[GGA-PBEsol] LaPtAl (space group Pnma), (001) surface, 15.6 Å film: electronic DOS in a window of about ±0.2 eV centered on the Fermi energy = 0.730 states/eV per atom
[r²SCAN] CuNiTi4 (space group P4/mmm, tetragonal): electronic DOS in a window of about ±0.4 eV centered on the Fermi energy = 0.714 states/eV per atom, isotropic shear modulus μ (Hill approximation) = 61.02 GPa, VRH Young's modulus = 160.2 GPa, C11 = 236.9 GPa, C12 = 76.40 GPa, C13 = 120.6 GPa
[r²SCAN] Ba2Au6Ge3 (space group P-62m): computed energy band gap = 0.00 eV
[r2SCAN+rVV10] Ge4Bi3InTe10 (space group Pm, monoclinic): lattice parameter a = 7.368 Å, unit-cell edge length b = 4.233 Å, cell length c = 17.79 Å
[HSE06@PBE] rutile magnesium fluoride, oxygen substituting for fluorine, under -1% of biaxial strain in the (001) plane, 1 in 16 (remark: doubtful): computed largest eigenvalue gap in the neighborhood of the Fermi level = 4.310 eV; vs observed: undoped MgF2 (P42/mnm): optical gap = 11.8 eV (single crystal)
[r²SCAN] Cd2MgS3 (space group Cm, monoclinic), neutral missing cadmium atom (site 4 of 4), 36-atom cell: computed largest eigenvalue gap in the neighborhood of the Fermi level = 2.135 eV, computed energy separation between the highest filled and lowest empty states = 0.000 eV
[r²SCAN] YBa3Sb3 (space group C2/c, monoclinic), neutral missing antimony atom (next to 2 Y), 28-atom cell: maximum change in position of a host atom = 0.225 Å
[HSE] Al2SSe2 (space group Imm2, orthorhombic): computed energy band gap = 3.29 eV
[GGA-PBEsol] Mn3CuAl4 (space group P4/mmm): electronic DOS in a window of about ±0.4 eV centered on the Fermi energy = 0.522 states/eV per atom, spin polarization near the Fermi level = -31.49 %, maximum local spin moment = 2.282 Bohr magnetons
[GGA-PBEsol] hafnon (hafnium orthosilicate), potassium substituting for hafnium, 1 in 8 (remark: doubtful): substitution energy E_sub = 14.26 eV
[WC] (001) TlCO2H surface (space group Pnna, orthorhombic), 8.7 Å film (remark: doubtful: it includes the strain energy of another functional's geometry): specific surface energy = 0.22 J/m2
[r²SCAN] AgSbS2 (silver antimony sulfide) (space group Pnma, orthorhombic), lead substituting for antimony, 1 in 8: substitution energy E_sub = 0.02 eV